First-principles data

With HSE06, we obtain for a neutral C-site vacancy in Ge<sub>5</sub>Si<sub>2</sub>C in Cmm2 (pure-element reservoirs, 32-atom supercell) (remark: doubtful: it includes the strain energy of another functional's geometry) a formation energy E<sub>f</sub> of -0.4 eV.

Calculations on a neutral Os-site vacancy in NbOsSb in F-43m (pure-element reservoirs, 24-atom supercell) with SevenNet-0 (machine-learned potential) yield a formation energy E<sub>f</sub> of 0.8 eV.

With rev-vdW-DF2, we obtain for a neutral Au-site vacancy (14-fold site) in Ca<sub>4</sub>Au<sub>3</sub>Sb in I4/mmm (pure-element reservoirs, 32-atom supercell) (remark: doubtful: it includes the strain energy of another functional's geometry) a formation energy E<sub>f</sub> of 1.1 eV.

With SevenNet-0 (machine-learned potential), we obtain for a neutral Cu-site vacancy in ScCu<sub>2</sub>Al<sub>3</sub> in P6/mmm (pure-element reservoirs, 36-atom supercell) a formation energy E<sub>f</sub> of 0.8 eV.

With r²SCAN+rVV10, we obtain for the neutral N interstitial in MnIr<sub>2</sub>Co in P4/mmm (pure-element reservoirs, 32-atom supercell) (remark: doubtful) a formation energy E<sub>f</sub> of 0.2 eV.

With PBEsol, we obtain for a neutral Se-site vacancy (site 2 of 2) in Cd<sub>3</sub>SeTe<sub>2</sub> in Cm (pure-element reservoirs, 36-atom supercell) a formation energy E<sub>f</sub> of 2.7 eV.

With r2SCAN, we obtain for a neutral Tl-site vacancy in Tl<sub>2</sub>SeBr<sub>6</sub> in I4/m (pure-element reservoirs, 36-atom supercell) a formation energy E<sub>f</sub> of 3.1 eV.

Calculations on a neutral Zr-site vacancy in Zr<sub>6</sub>BI<sub>12</sub> in R-3 (pure-element reservoirs, 38-atom supercell) with r2SCAN yield a formation energy E<sub>f</sub> of 2.9 eV.

With PBEsol, we obtain for a neutral Ru-site vacancy in Sc<sub>3</sub>Ru<sub>3</sub>Ge<sub>2</sub>Si in P-62m (pure-element reservoirs, 27-atom supercell) a formation energy E<sub>f</sub> of 2.4 eV.

With PBEsol, we obtain for neutral antisite Ga on the Y sublattice in SrYZn<sub>2</sub>Ga<sub>2</sub> in P-3m1 (pure-element reservoirs, 24-atom supercell) a formation energy E<sub>f</sub> of 2.4 eV.

Calculations on a neutral In-site vacancy (10-fold site) in NiIn<sub>5</sub> in I4/mcm (In-rich limit, 24-atom supercell) with OFR2 (remark: doubtful: it includes the strain energy of another functional's geometry) yield a formation energy E<sub>f</sub> of 0.6 eV.

Calculations on a neutral Y vacancy in Y2Au2In in P4/mbm (30-atom cell, from the pure elements) with PET-MAD-S 1.6 (machine-learned potential) yield a formation energy E<sub>f</sub> of 3.3 eV.

With AM05, we obtain for a neutral Tl-site vacancy in Tl<sub>3</sub>TaS<sub>3</sub>Se in R3m (pure-element reservoirs, 32-atom supercell) (remark: doubtful: it includes the strain energy of another functional's geometry) a formation energy E<sub>f</sub> of 1.7 eV.

With r2SCAN, we obtain for a neutral C-site vacancy (next to 2 C) in YC<sub>2</sub> in C2/m (Y-rich limit, 24-atom supercell) a formation energy E<sub>f</sub> of 0.8 eV.

Calculations on neutral interstitial Sc in Sc<sub>2</sub>AuGa<sub>3</sub> in P3m1 (pure-element reservoirs, 36-atom supercell) with TM (remark: doubtful: it includes the strain energy of another functional's geometry) yield a formation energy E<sub>f</sub> of 1.6 eV.

Calculations on a neutral Ga-site vacancy (site 1 of 2) in InGaAs<sub>2</sub> in Pmm2 (pure-element reservoirs, 24-atom supercell) with BEEF-vdW (remark: doubtful: it includes the strain energy of another functional's geometry) yield a formation energy E<sub>f</sub> of 2.6 eV.